Simulation summary

SnGe$_{4}$C [I-4m2, No. 119], (100) face, 5.7 Å film, hydrogen-capped
functional: hybrid DFT (HSE06)
computed smallest direct gap: 0.407 eV

In$_{4}$GaAsSb$_{4}$ [Imm2, No. 44], (100) face, 9.0 Å film
functional: BEEF-vdW
computed smallest direct gap: 0.532 eV

RbAlS$_{2}$ [Ama2, No. 40], (110) face, 5.2 Å film
functional: HSE12+SOC
computed smallest direct gap: 3.914 eV

AgInP$_{2}$Se$_{6}$ [P-31c, No. 163], 2D sheet, 4 layers
functional: rVV10
computed smallest direct gap: 0.486 eV

SbSeCl [P6$_{3}$mc, No. 186], 2D sheet, 2 layers
functional: r²SCAN+D3(BJ)
computed smallest direct gap: 1.085 eV

ordered FrBr$_{0.4}$I$_{0.6}$ [C2/m, No. 12], (110) face, 20.3 Å film
functional: hybrid DFT (HSE06)
computed smallest direct gap: 4.231 eV

CdHg$_{2}$Zn$_{2}$S$_{5}$ [R3m, No. 160], (11-20) face, 6.0 Å film
functional: DFT (PBEsol)
computed smallest direct gap: 1.594 eV

Mg$_{2}$V$_{2}$O$_{7}$ (magnesium pyrovanadate) [C2/m, No. 12], (110) face, 10.1 Å film
functional: HISS
computed smallest direct gap: 5.394 eV

KLaS2 [R-3m], (11-20) surface, 4.2 Å film
functional: hybrid DFT (HSE06)
computed smallest direct gap: 3.827 eV

Mg$_{2}$ZnTe$_{3}$ [Cc, No. 9], (010) face, 6.7 Å film
functional: DFT (PBEsol)
computed smallest direct gap: 1.975 eV

NiAs-type baria [P6$_{3}$/mmc, No. 194], (10-10) face, 9.7 Å film
functional: HISS
computed smallest direct gap: 2.171 eV
lab value: bulk BaO (NaCl type, Fm-3m): smallest direct gap 3.98 eV (single crystal, 2 K, direct gap at X point)

tetragonal silver tetraiodocadmate [I-42m, No. 121], (101) face, 17.0 Å film
functional: hybrid DFT (HSE06)
computed smallest direct gap: 3.180 eV

KTlCl2 [Fm-3m]
functional: hybrid DFT (HSE06)
computed smallest direct gap: 5.308 eV

KNa2VO4 [I-42m]
functional: MS0
computed smallest direct gap: 4.526 eV

MgCu2SiSe4 [I-42m], (100) surface, 8.5 Å film
functional: hybrid DFT (HSE06)
remark: doubtful: the cells may differ in a second way, such as a distortion that only some of them made, so their differences needn't come from the stated change
computed smallest direct gap: 1.861 eV

ordered TlBr$_{0.8}$I$_{0.2}$ [I4/mmm, No. 139], (110) face, 6.6 Å film
functional: hybrid DFT (HSE06)
computed smallest direct gap: 3.511 eV

HfZrN$_{2}$O [I4mm, No. 107], (100) face, 8.0 Å film
functional: hybrid DFT (HSE06)
computed smallest direct gap: 3.905 eV

ZrO2, (110) film, about 7 Å thick, with Se for the outermost O
functional: HSE12s
computed smallest direct gap: 0.522 eV

TlHBr$_{2}$, slab cut parallel to the (100) plane, about 7 Å thick (on the ordered crystal's own axes), with Cl for the outermost Br
functional: hybrid DFT (HSE06)
computed smallest direct gap: 3.721 eV

CsKCd$_{2}$Sb$_{2}$ [P-3m1, No. 164], (11-20) face, 9.6 Å film
functional: PBEsol+D3(BJ)
computed smallest direct gap: 0.826 eV

ZnSb$_{2}$ [P4$_{3}$2$_{1}$2, No. 96], (100) face, 8.9 Å film
functional: HSE12s
computed smallest direct gap: 1.389 eV

ZrWO4 [I41/amd], (110) surface, 3.5 Å film
functional: hybrid DFT (HSE06)
remark: doubtful
computed smallest direct gap: 0.262 eV

Na$_{2}$CdSiSe$_{4}$ [I-4, No. 82], (100) face, 10.0 Å film
functional: HSEsol
computed smallest direct gap: 2.878 eV

CsI$_{2}$Br (cesium diiodobromide) [Pnma, No. 62], (001) face, 14.5 Å film
functional: HISS+SOC
computed smallest direct gap: 3.182 eV

Ga$_{2}$SSe$_{2}$ [Cm, No. 8], (010) face, 11.3 Å film
functional: hybrid DFT (HSE06)
computed smallest direct gap: 2.794 eV

Ba$_{4}$SbBr$_{5}$ [C2/m, No. 12]
functional: HSE12
computed smallest direct gap: 2.577 eV

ZnSnBi$_{2}$ [I-42d, No. 122], (110) face, 4.6 Å film
functional: hybrid DFT (HSE06)
computed smallest direct gap: 1.033 eV

Hg$_{2}$ZnSTe$_{2}$ [I-4m2, No. 119]
functional: hybrid DFT (HSE06)
computed smallest direct gap: 0.543 eV
hole mass (harmonic mean over directions): 0.123 m_e

Ba2CaS3 [Immm], (001) surface, 13.0 Å film
functional: sX-LDA
computed smallest direct gap: 2.630 eV

Cs2GeF2Cl4 [I4/mmm]
functional: HSEsol+SOC
computed smallest direct gap: 4.703 eV

YScInN$_{3}$ [P4/nmm, No. 129], (100) face, 8.3 Å film
functional: hybrid DFT (HSE06)
computed smallest direct gap: 0.584 eV

Cs$_{2}$LaAgI$_{6}$, slab cut parallel to the (10-10) plane, about 7 Å thick
functional: SG4
computed smallest direct gap: 2.821 eV